Calculated properties

Task: estimate the hybrid DFT (HSE06) result for Cu_Mn in Cs2MnSnTe4 in P-1, triclinic (1 in 4) (remark: doubtful: the moment doesn't fit the electron count, so bands are partly filled on this k-mesh).
Answer: computed largest energy gap near the Fermi level 1.249 eV, computed HOMO-LUMO gap 0.000 eV, net spin magnetic moment per cell 15 μB and max. atomic spin moment ms 4.602 μB

Q: What does DFT (r2SCAN) give for the (010) surface of BaPtAuBiSb in P21/m, monoclinic (4.8 Å film)?
A: The workfunction is 3.2 eV.

Task: estimate the HSEsol result for the (110) surface of MnRhTe in F-43m, cubic (4.3 Å film).
Answer: total magnetic moment per atom 1.4 Bohr magnetons per atom

Q: What does DFT (r2SCAN) give for the (100) surface of BaCuBiAs in P4/nmm, tetragonal (10.9 Å film)?
A: The electronic density of states near the Fermi level (within about 0.2 eV) is 0.648 states/eV per atom.

Task: estimate the PET-OMAD-S (machine-learned potential) result for Zr3NbRu in R3m, rhombohedral.
Answer: speed of sound (shear waves, polycrystal) 2.500 km/s and ΘD (elastic) 312.7 K

Task: estimate the DFT (r2SCAN) result for a (11-20)-oriented slab of CuO2Br (about 9 Å thick (on the ordered crystal's own axes), with Co for the outermost Cu).
Answer: total magnetic moment per atom 0.4 Bohr magnetons per atom

Q: What does r2SCAN+D3(BJ) give for Fe4S2TeSe in P4mm?
A: The volume is 18 Å3/atom.

Task: estimate the DFT (r2SCAN) result for GaBNP in Pmc21, orthorhombic.
Answer: lattice constant a 3.231 Å, cell parameter along the b axis 5.682 Å and lattice parameter c 5.146 Å

Q: What does DFT (PBEsol) give for the (110) surface of Mn2FePdNi2 in P4mm (5.8 Å film)?
A: The total magnetic moment per atom is 2.0 Bohr magnetons per atom.

Q: What does DFT (r2SCAN) give for the (101) surface of Ta3W2Ru in P4/mmm, tetragonal (12.1 Å film)?
A: The electronic density of states near the Fermi level (within about 0.2 eV) is 0.648 states/eV per atom.

Task: estimate the hybrid DFT (HSE06) result for the (100) surface of HfFeP in Pnma (9.3 Å film).
Answer: computed E_gap 0.0 eV

Q: What does r2SCAN+SOC give for Sc_La in Rb2LaOsO6 in Fm-3m, cubic (1 in 4)?
A: The energy of substitution is 1.0 eV.

Q: What does DFT (r2SCAN) give for a (10-10)-oriented slab of TaMoFe4 (about 8 Å thick, with Ru for the outermost Fe) (remark: doubtful)?
A: The electronic density of states near the Fermi level (within about 0.2 eV) is 1.073 states/eV per atom, the spin polarization near EF is -4.06 % and the max. atomic spin moment ms is 2.602 μB.

Task: estimate the DFT (PBEsol) result for Sn substituting for Ge (6-fold site) in LaOsGe3 in I4mm (16.7% Sn).
Answer: electronic density of states near the Fermi level (within about 0.4 eV) 0.383 states/eV per atom

Task: estimate the r2SCAN-L result for Nb3WVC5 in R3m, rhombohedral.
Answer: electronic density of states near the Fermi level (within about 0.4 eV) 0.473 states/eV per atom

Task: estimate the DFT (r2SCAN) result for the (100) surface of GeSi3 in P-4m2 (9.7 Å film, hydrogen-capped).
Answer: computed direct band gap 1.222 eV